First-principles data

Task: estimate the r2SCAN+rVV10 result for C14H14N4O3 (P-1).
Answer: theoretical minimum direct energy gap 1.52 eV

Q: What does r2SCAN+U give for CeCoPa₂O₈ (No. 10)?
A: The hole mass along the b-axis is 3.0 m_0 and the effective mass of holes at 2° to the c-axis is 14 m_0.

Q: What does r²SCAN give for Zr2Bi (C2/m)?
A: The bulk resistivity times mean free path along the axis where the product is largest is 38.8 ×10⁻¹⁶ Ω m².

Task: estimate the GW (G0W0 from r2SCAN) result for PdHfF6 (Fm-3m).
Answer: theoretical minimum direct energy gap 6.13 eV, QP renormalization factor Z_VBM 0.76 and quasiparticle weight at the conduction band minimum 0.73

Q: What does r2SCAN+rVV10 give for PdSbTe₄ (No. 10)?
A: The minimum palladium–tellurium bond distance d_min is 2.74 Å and the minimum antimony–tellurium bond distance d_min is 2.99 Å.

Task: estimate the r²SCAN result for RhSbS₃ (No. 62).
Answer: distance to the convex hull 12 meV/atom, cohesive energy of the solid 3.85 eV per atom, crystal density 5.31 g/cc and ΔEf with SOC -0.479 eV per atom

Task: estimate the r2SCAN+U result for HgCr₂(P₂O₇)₂ (No. 2).
Answer: hole effective mass along a 2.1 m_0

Q: What does r²SCAN give for MgCu₅Al₂ (No. 141)?
A: The ⟨q_Bader⟩(Mg) is 1.59 e, the ⟨q_Bader⟩(Cu) is -0.81 e and the ⟨q_Bader⟩(Al) is 1.24 e.

Q: What does r²SCAN give for Rh₄IrPt₇ (No. 164)?
A: The absorptive part of the interband relative permittivity at 0.5 eV is 185, the absorptive part of the interband relative permittivity at 0.75 eV is 86, the absorptive part of the interband relative permittivity at 1 eV is 55, the absorptive part of the interband relative permittivity at 1.25 eV is 42, the absorptive part of the interband relative permittivity at 1.5 eV is 35 and the absorptive part of the interband relative permittivity at 2 eV is 25.

Task: estimate the r²SCAN result for Ni₂IrB (No. 63).
Answer: heat of formation -0.18 eV per atom

Task: estimate the r²SCAN result for Ba₂MnPd₄As₃ (No. 115).
Answer: ωp 2.84 eV, RMS Fermi velocity 3.52 ×10⁵ m/s, product of resistivity and mean free path 23.9 ×10⁻¹⁶ Ω m², lowest plasma frequency ωp 1.88 eV, ωp,max 3.21 eV and ρλ product along the best axis 18.6 ×10⁻¹⁶ Ω m²

Task: estimate the r2SCAN+U result for SrCr₂(P₂O₇)₂ (No. 2).
Answer: ⟨q_Bader⟩(Sr) 1.72 e, ⟨q_Bader⟩(Cr) 2.01 e, ⟨q_Bader⟩(P) 3.89 e and ⟨q_Bader⟩(O) -1.52 e

Q: What does r²SCAN give for LaCuGeF (P4/nmm)?
A: The electron occupation of the 4s subshell per germanium atom is 1.4, the occupied Ge 4s band centre relative to EF is -8.71 eV, the electron occupation of the 4p subshell per germanium atom is 3.2, the occupied Ge 4p band centre relative to EF is -2.55 eV, the electron occupation of the 2p subshell per fluorine atom is 5.5 and the occupied F 2p band centre relative to EF is -7.22 eV.

Task: estimate the r²SCAN result for ErNiSn (No. 62).
Answer: average Bader volume per Er atom 16.3 Å³, average Bader volume per Ni atom 18.0 Å³ and average Bader volume per Sn atom 24.7 Å³

Task: estimate the r²SCAN result for AgSc(SO4)2 (C2/m).
Answer: electron band mass 3.30 m_0

Q: What does r²SCAN give for SrAg₂Ga (No. 62)?
A: The ωp is 2.61 eV, the RMS Fermi velocity is 4.21 ×10⁵ m/s, the product of resistivity and mean free path is 34.3 ×10⁻¹⁶ Ω m², the lowest plasma frequency ωp is 1.78 eV, the ωp,max is 3.43 eV and the ρλ product along the best axis is 21.7 ×10⁻¹⁶ Ω m².

Task: estimate the r2SCAN + SOC result for Cs₃Sr₂Br₇ (No. 139).
Answer: SOC-induced valence-band spin splitting 0.00 meV, linear spin-splitting coefficient for holes 0.00 eV Å, conduction-band spin splitting 0.00 meV and coefficient α of the linear-in-k spin splitting in the conduction band 0.00 eV Å

Q: What does r²SCAN give for WFe₅ (No. 123)?
A: The ωp is 4.69 eV, the RMS Fermi velocity is 3.87 ×10⁵ m/s, the product of resistivity and mean free path is 9.94 ×10⁻¹⁶ Ω m², the lowest plasma frequency ωp is 4.68 eV, the ωp,max is 4.72 eV and the ρλ product along the best axis is 9.43 ×10⁻¹⁶ Ω m².

Q: What does r²SCAN give for Rh₂ZnAl (No. 51)?
A: The spectral width of the indefinite-permittivity range is 0.00 eV and the mean imaginary part of the interband dielectric function from 800 to 2500 nm is 19.

Q: What does r²SCAN give for HfMnAs₂ (No. 164)?
A: The bulk modulus B0 is 89 GPa.

Q: What does r2SCAN+rVV10 give for Cs₂Ce₂SnS₆ (No. 12)?
A: The occupied Sn 5s band center relative to the valence band maximum is -4.77 eV, the electron occupation of the 5p subshell per tin atom is 1.6, the electron occupation of the 3p subshell per sulfur atom is 4.7 and the occupied S 3p band center relative to the valence band maximum is -2.18 eV.

Task: estimate the r²SCAN result for Ni₆CuGa₅ (No. 65).
Answer: real permittivity ε′ at 633 nm -2.7 and ε″(633 nm) 11

Q: What does HSE06 give for Fe5Si3O12 (Cc)?
A: The size of the largest magnetic moment inside any iron atomic sphere is 4.09 μB and the size of the largest magnetic moment inside any oxygen atomic sphere is 0.12 μB.

Q: What does r2SCAN+rVV10 give for C₁₂H₁₄CdN₄O₆ (No. 2)?
A: The principal EFG component Vzz at the Cd site is 5.02 ×10²¹ V/m² and the ηQ(Cd) is 0.85.

Q: What does r²SCAN give for Mg₂RhZn₆ (No. 164)?
A: The average Bader volume per Mg atom is 6.5 Å³, the average Bader volume per Rh atom is 26.8 Å³ and the average Bader volume per Zn atom is 17.3 Å³.

Q: What does r²SCAN give for Ca₅CuGa₄ (No. 123)?
A: The partial DOS of Ca 3d states at EF per eV and Ca atom is 0.36, the partial DOS of Cu 3d states at EF per eV and Cu atom is 0.060, the partial DOS of Ga 4s states at EF per eV and Ga atom is 0.040 and the partial DOS of Ga 4p states at EF per eV and Ga atom is 0.50.

Q: What does r²SCAN give for Pd₅InBi₂ (No. 139)?
A: The atomic volume is 18.6 A^3/atom.

Task: estimate the r²SCAN result for CaPt₅Sn₂ (No. 71).
Answer: ⟨q_Bader⟩(Ca) 1.46 e, ⟨q_Bader⟩(Pt) -0.63 e and ⟨q_Bader⟩(Sn) 0.85 e

Q: What does r2SCAN+rVV10 give for Sc₃I₇Cl (No. 8)?
A: The heat of formation is -1.51 eV per atom.

Q: What does r²SCAN give for MgTi5S10 (P-1)?
A: The average Bader volume per Mg atom is 5.7 Å³, the average Bader volume per Ti atom is 8.9 Å³ and the average Bader volume per S atom is 26.2 Å³.

Task: estimate the r²SCAN result for ZnIn₆Sn₂ (No. 12).
Answer: minimum zinc–tin bond distance d_min 2.86 Å, minimum zinc–indium bond distance d_min 3.23 Å, minimum indium–tin bond distance d_min 3.25 Å and In–In nearest-neighbor distance 3.26 Å

Task: estimate the r²SCAN result for BiHfZrO6 (Cmm2).
Answer: heat of formation -2.79 eV per atom